According to optB86b-vdW on r²SCAN geometries, vacancy-assisted vanadium migration in hexagonal niobium disilicide (NbSi2) in P6222, no. 180 (on Nb's site, paired with a vacancy of Nb, rich limits set by the pure elements or spontaneous vacancies, ignoring other compounds) (remark: the same calculation in r2SCAN missed its lab check; an upper bound; diffusion in real samples may be far faster) has an activation energy of diffusion with equilibrium vacancies (Nb-rich) of 8.35 eV and an activation energy of diffusion with equilibrium vacancies (Si-rich) of 6.76 eV.

At the DD-PBE0 on HSE06 geometries level, silicon incorporated on the gallium sublattice adjacent to a gallium vacancy in ZB gallium arsenide (charge 0, spin 1, about C1 symmetry, nucleus: As with 1 Si at 2.36 Å and 2 Ga at 2.46 to 2.48 Å, 3.9 Å from the atom with the most spin) (remark: the ground state is unsure; rough, as it's sensitive to the k-mesh; the isotropic part lacks core polarization) shows an isotropic ⁷⁵As hyperfine coupling a of 59.0 MHz and an axial ⁷⁵As hyperfine coupling b (A∥ = a + 2b) of 9.99 MHz.

According to PBEsol ΔSCF on r²SCAN geometries, lanthanum incorporated on the zirconium sublattice adjacent to the hydrogen interstitial in monoclinic zirconia (charge 0, atom: Zr with 7 O at 2.12 to 2.20 Å and 1 H at 2.32 Å, 2.3 Å from the defect) (remark: such values missed their lab check, which had only other elements) has a core-level Zr 3d binding-energy shift (relative to the perfect crystal) of 0.18 eV.

According to DD-r²SCAN, nitrogen on the oxygen site adjacent to nitrogen on the oxygen site in sinoite (disilicon dinitride oxide) (in its lowest form at each charge) (remark: not checked against measurements) has a lowest principal value of the elastic dipole (positive if it expands the crystal) (charge +2, Fermi level at the valence band top) of 1.3 eV, a middle principal value of the elastic dipole (positive if it expands the crystal) (charge +2, Fermi level at the valence band top) of 3.4 eV and a highest principal value of the elastic dipole (positive if it expands the crystal) (charge +2, Fermi level at the valence band top) of 16.6 eV.

At the r2SCAN level, Pca2₁ ZrO2 with Sc on 12.5% and Mo on 6.25% of the cation sites (stress-free, one quasi-random Zr26Sc4Mo2O64 cell, single domain, axis 1 the long one and 3 along the polarization as counted from fluorite) (remark: not checked against measurements) shows a piezoelectric constant d33,f of a clamped film (along c) of -6.08 pm/V.

At the r2SCAN level, an O atom (bonded to 4 In; 3.34 Å from the defect) at an O vacancy holding one H (charge -1; as H on metal; the missing O was bonded to 1 In, 2 Ga and 1 Zn; nearest metals Ga at 1.6 Å, Ga at 1.6 Å, Zn at 2.1 Å, In at 2.1 Å and In at 3.7 Å) in amorphous In-Ga-Zn-O (In:Ga:Zn = 2:1:1) (remark: not checked against measurements; a learned potential made the glass; it may ionize in a larger cell; metals trap two of the electrons, and in HSE06 such forms are almost never as stable as charge +1; without the cell's charged background, about 0.2 eV higher per unit of positive charge; with the core hole its sign may differ) shows an initial-state O 1s binding-energy shift (relative to its element's mean in the defect-free film) of 0.23 eV and an initial-state O 1s binding-energy shift (relative to the same atom without the defect) of 0.02 eV.

At the RPBE//rev-vdW-DF2 level, chlorine transfer to the surface (Al(CH3)2Cl* → Al(CH3)2* + Cl*) on θ-CuAl2(001) with Al termination and an initial I adatom density of 6.8 nm⁻² (1.46 nm² cell) (remark: the saddle has no imaginary mode on a rigid slab; the surface itself rearranges) shows an activation barrier from the adsorbed reactant of 1.41 eV.

According to a mean-field microkinetic model on RPBE//rev-vdW-DF2 (worse than guessing on published processes), Mo(CO)6/SiH4/H2 thermal ALD of MoSi2 on Si-terminated hexagonal MoSi2(10-11) (doses: 10 Pa for 2 s then 100 Pa for 10 s then 100 Pa for 10 s, with 5 s purges) (remark: this model missed its lab check; the model has no sink for the precursor's carbon, so any that stays limits growth; no growth of MoSi2; that may be false, as this functional puts deposition too far uphill) has a net Mo growth per cycle (100 °C) of 0.00 atoms/nm², a net Si growth per cycle (100 °C) of 0.00 atoms/nm², a net Mo growth per cycle (200 °C) of 0.00 atoms/nm², a net Si growth per cycle (200 °C) of 0.00 atoms/nm², a net Mo growth per cycle (300 °C) of 0.00 atoms/nm² and a net Si growth per cycle (300 °C) of 0.00 atoms/nm².

At the r²SCAN+rVV10 level, the band of the rock of CH3 bonded to Ru and Si (mixed with the rock of CH3 bonded to Si; the highest in wavenumber of 3 such; one mode per cell) at the reacting site before the step Cl* + SiMe3* → SiMe3Cl (earlier: SiMe3Cl dissociates at its bond to Cl) on Ru(0001) (clean) (1.0 nm² cell) (remark: not checked against measurements) shows an infrared intensity (per cell, field normal to the surface) of 42 km/mol.

According to r2SCAN, nickel incorporated on the aluminum sublattice in monoclinic Al7BN8 in Cm, no. 8 (an ordered alloy, on the 4b site with 4 N neighbours at a mean 1.90 Å) has a local moment on the Ni atom (charge 0, in its PAW sphere) of 1.75 μB, a local moment on the Ni atom (charge -1, in its PAW sphere) of 1.50 μB and a local moment on the Ni atom (charge -2, in its PAW sphere) of 0.96 μB.

According to DD-PBE0 on HSE06 geometries, gallium incorporated on the aluminum sublattice adjacent to zirconium incorporated on the aluminum sublattice in α-alumina (charge 0, spin 1/2, about C1 symmetry, nucleus: O with 3 Al at 1.80 to 1.96 Å and 1 Zr at 2.07 Å, 2.07 Å from the atom with the most spin) (remark: this charge is never the stable one) has an isotropic ¹⁷O hyperfine coupling a of -0.99 MHz, an axial ¹⁷O hyperfine coupling b (A∥ = a + 2b) of -6.16 MHz, a quadrupole coupling eQVzz/h of ¹⁷O of 2.33 MHz and a net spin on the atom (in its Voronoi cell) of 0.066 electrons.

At the HSE06-D3(BJ)//r²SCAN+rVV10 level, the ligand transfer F* + TiCl4 → Cl* + TiFCl3, which hands Cl to a top Ga atom (originally bonded to 3 F and 2 O; already with 1 Cl in place of as many F) on surface-fluorinated β-Ga2O3(010), 11.6 F nm⁻² (1.37 nm² cell) (remark: not checked against measurements; the surface is metastable, as it has a lower form) shows an energy of the most strongly bound state found (relative to the separated reactants) of -1.96 eV.

According to r²SCAN ΔSCF, an O atom (neighbours Zn at 1.92 Å (which has 4 O), Zn at 2.02 Å (4 O), Zn at 2.05 Å (3 O), In at 2.23 Å (5 O); 2.67 Å from the defect) at interstitial H (charge -1; as H on metal; nearest metals Zn at 1.7 Å, In at 2.1 Å, In at 3.0 Å, Zn at 3.3 Å and In at 3.9 Å) in non-crystalline In-Zn oxide of metal composition In:Zn = 2:1 (remark: not checked against measurements; a learned potential made the glass; usually not the lowest form at this charge; without the cell's charged background, about 0.2 eV higher per unit of positive charge) has a core-level O 1s binding-energy shift (relative to its element's mean in the defect-free film) of -0.42 eV.

According to PBEsol on HSE06 geometries, calcium incorporated on the gallium sublattice adjacent to indium incorporated on the gallium sublattice in wurtzite gallium nitride (charge +1, spin 1, about Cs symmetry) has a net spin on all the Ca atoms of 0.06 electrons, a net spin on all the Ga atoms of 0.00 electrons, a net spin on all the In atoms of 0.00 electrons and a net spin on all the N atoms of 1.94 electrons.

According to HSE06, near-interfacial V_O defect containing 2 added Cl atoms, a-Al2O3 on a-InGaZnO4 (0.2 Å into the amorphous InGaZnO4 from interface 1) (remark: one site in one model; a lower structure may be missing; its depth differs with its charge; not checked against measurements) has a binding energy (positive if bound) relative to 2 free Cl atoms (charge +2 before and after) of 2.02 eV, a binding energy (positive if bound) relative to 2 free Cl atoms (Fermi level at the VBM of amorphous InGaZnO4) of 2.02 eV and a binding energy (positive if bound) relative to 2 free Cl atoms (Fermi level at mid-gap of amorphous InGaZnO4) of 2.02 eV.

At the rev-vdW-DF2 level, HCOO adsorbed on Mo(110) precovered with 1.7 (CH3)3CN per nm² (1.75 nm² cell) shows a net Bader charge on the adsorbate of -1.32 e, a work function change on adsorption of -0.07 eV and a highest harmonic wavenumber of the adsorbate of 3001 cm-1.

At the BEEF-vdW on rev-vdW-DF2 geometries level, an ordered monolayer of the thiol C2H6S (R-SH → RS* + H*, R = ethyl, H* on a surface anion) on bare wurtzite ZnO(10-10) (remark: this kind of calculation missed its lab check) shows a packing density with the lowest energy per molecule (out of 2.98, 3.98 and 4.47) of 2.98 molecules/nm².

According to HISS, a C vacancy near the SiO2/4H-SiC(1-100) interface (1.2 Å into the 4H-SiC from interface 2, at a site bonded to 4 Si) (remark: one site in one model; a metastable level in HSE06; not converged with the cell's size; the same calculation in HSE06 missed its lab check) has a transition level above valence band of 4H-SiC (+2/+1) of 1.45 eV.

According to PBEsol on HSE06 geometries, aluminum incorporated on the silicon sublattice adjacent to yttrium incorporated on the zirconium sublattice in zircon (ZrSiO4) (charge -1, spin 1/2, about Cs symmetry, nucleus: O with 1 Al at 1.80 Å, 1 Zr at 2.28 Å and 1 Y at 2.30 Å, with the most spin) has an isotropic ¹⁷O hyperfine coupling a of -18.4 MHz, an axial ¹⁷O hyperfine coupling b (A∥ = a + 2b) of -80.2 MHz, a quadrupole coupling eQVzz/h of ¹⁷O of -8.69 MHz and a net spin on the atom (in its Voronoi cell) of 0.554 electrons.

According to HSE06 (relaxed in HSE06), oxygen vacancy point defect in non-crystalline SnO2 (mean over sites) (remark: a learned potential made the glass; not checked against measurements) has a lowest single-hop barrier (charge +2, the vacancy moves) of 0.79 eV.

At the transition-state theory with Eckart tunneling on ωB97M-V//ωB97X-D3(BJ) level, the gas-phase abstraction Rh(acac)3 + CH3 → Rh(CH3C(O)CHC(CH2)O)(acac)2 + CH4 (acac: acetylacetonate) (remark: not checked against measurements) shows a log10 of the reaction probability per collision (100 °C, high-pressure limit) of -8.6, a log10 of the reaction probability per collision (200 °C, high-pressure limit) of -7.8, a log10 of the reaction probability per collision (300 °C, high-pressure limit) of -7.1 and a log10 of the reaction probability per collision (400 °C, high-pressure limit) of -6.7.

According to ωB97M-V/C-PCM//B3LYP-D4, the aqueous cleavage of the Si-O bond of Si(OH)2-O in the ring Si(OH)2O(SiH2O)4 (a cluster model of SiO2) by HF with HCl (3 further explicit waters, etchant at 1 mol/L, its parts already together, associative path) (remark: this method missed its lab check) has a Gibbs energy barrier at 25 °C (largest rise from the reactants or any minimum reached first) of 65.7 kJ/mol and a log10 of the Eyring rate per bond in s⁻¹ (25 °C, 1 mol/L of preassociated etchant) of 1.3.

According to r²SCAN molecular dynamics, one impact of a neutral 50 eV Ar atom on (101) surface of α-cristobalite (SiO2) with 4.9 F nm⁻² (incident along the normal, on a line that passes 0.67 Å from F 0.9 Å above the top and 1.21 Å from Si 0.6 Å below the top, slab at 0 K, depths below the host's highest atom, negative above it) (remark: one trajectory, not a mean) has a kinetic energy of the slab (at 26.6 fs) of 22.15 eV, a kinetic energy of the slab (at 33.4 fs) of 21.57 eV, a kinetic energy of the slab (at 66.1 fs) of 16.81 eV, a kinetic energy of the slab (at 112.8 fs) of 18.79 eV, a kinetic energy of the slab (at 132.6 fs) of 18.93 eV and a kinetic energy of the slab (at 169.2 fs) of 19.38 eV.

At the RPBE level, a near-interfacial Ge DB with three back bonds to Si in a stack of SiO2 on strain-relaxed (001) Si0.75Ge0.25 (0.5 Å into the Si0.75Ge0.25 from interface 2, total charge 0, reaction: Ge• + HF → Ge-F + H) (remark: one path at one site in one model; the released atom ends up bonded, not free; the products have a lower arrangement; not checked against measurements) shows a reverse barrier of 1.13 eV and a reaction energy (final less initial state) of 0.05 eV.

According to HSE06-D3(BJ)//r²SCAN+rVV10, the reaction AsH3(g) → AsH2* + H* (dissociative adsorption; AsH2 goes to the Ge atom and H to the P atom) at the two atoms of one dimer (bare Ge and bare P) on 2×1-reconstructed clean Ge(001) (2.56 nm² cell) (remark: not checked against measurements; its electronic state is in doubt; the adsorbed state is at another site) has an adsorption energy before reaction (negative if bound) of -1.05 eV.

At the r2SCAN level, Be on In's site next to P on In's site in zinc-blende InP in F-43m (charge -1, Cs symmetry, local vibrational mode: the 13th highest of 13 found about its light atoms, mainly a stretch of P-P, in a phonon gap) (remark: its lab check passed, but had no case like this; further local modes may be missing; the cell may be too small) shows a harmonic wavenumber of 193 cm-1.

According to PBEsol + Kubo-Greenwood, randomly placed Cl atoms on Al sites in Al3Ti in I4/mmm (D022 structure, 6.2 per 100 lattice sites, or 8% of the Al sites, atoms at rest, averaged over directions) has a residual resistivity of 164 μΩ cm and a residual resistivity per defect concentration of 26 μΩ cm per % of sites.

At the PBEsol ΔSCF on r²SCAN+rVV10 geometries level, a Sn atom (in C6H18N3Sn; bonded to 3 N) of the adsorbed product of the step Sn(NMe2)4 → Sn(NMe2)3* + NMe2* on bare, unpassivated (100) TiN (coverage 0.86 per nm²) (remark: its lab check passed, but had no case like this; its calibration, in a metal, may not carry over; the product may have lower forms) shows a core-level Sn 3d5/2 binding energy (from the Fermi level, calibrated to one measured line) of 486.55 eV.

At the r²SCAN+rVV10 level, monoclinic (P21/c) ZrO2 with Y on 6.25% of the cation sites and Cl on 3.12% of the anion sites (stress-free, one quasi-random Zr30Y2O62Cl2 cell) (remark: not checked against measurements) shows a theoretical band gap (counting any defect levels) of 4.14 eV.

At the r²SCAN ΔSCF on r²SCAN+rVV10 geometries level, a C atom (bonded to 3 H and C; C-C 1.48 Å) of intact adsorbed acetylacetone (enol) on hydroxylated anatase TiO2(001) slab with 4.7 terminally bound OH per nm² of surface (coverage 0.78 per nm²) (remark: the real surface's full reconstruction is left out) shows a core-level C 1s binding energy (from the vacuum level of the adsorbate-free surface, calibrated to one measured line) of 291.18 eV.

At the HSE06+D3(BJ)//r²SCAN+rVV10 level, a single N adatom on a MoSe2 monolayer (remark: not checked against measurements; the adatom is metastable, as it's lower once it enters or rearranges the surface) shows an adsorption energy from the free atom (negative if bound) of -1.804 eV.

At the rev-vdW-DF2 level, the band of the twist of CH2 bonded to C and N (mixed with the wag of CH2 bonded to C and N; 3 modes per cell) at the reacting site after the step N-H* + Hf(NEtMe)4 → N-Hf(NEtMe)3* + HNEtMe on Si(100)-(2×1), with one NH2 and one H on each dimer, and every NH2 on the same side of the row (1.2 nm² cell) (remark: the product may have lower forms) shows a harmonic wavenumber (intensity-weighted mean) of 1285 cm-1.